DFT results

[r2SCAN meta-GGA] Li2YO6I (R-3), at 8 GPa: lattice constant a = 5.028 Å, lattice constant c = 14.89 Å, density = 4.977 g/cm³, mean distance to the nearest neighbour = 1.903 Å
[SevenNet-l3i5 (machine-learned potential)] As2 Fe8 P1 Sb1 (Imm2): highest zone-centre vibration of the computed cell = 355.6 cm⁻¹, energy of mixing from Fe4SbAs and Fe4AsP in the Imma structure = 10.41 meV/atom
[MACE-MPA-0+D3(BJ) (machine-learned potential)] Ag1 La1 Te2 (P2₁2₁2₁): bulk modulus = 38 GPa
[r²SCAN+D4] Al2 As1 Ga3 P4 (R3m): electron effective mass = 0.35 electron masses
[r2SCAN meta-GGA] As6 B1 Ga4 In1 (P3m1): formation energy = -0.25 eV per atom
[vdW-DF] CsKS (R-3m): electron effective mass = 0.36 electron masses
[PET-OMAD-S (machine-learned potential)] C1 Cd1 N2 (R3̄m), +1.2% [112̄0]/[11̄00] shear strain (remark: without LO-TO splitting): highest zone-center phonon = 2032 cm⁻¹
[r2SCAN meta-GGA] Mg1 S4 Te2 Zn5 (Cm): static dielectric constant = 9.1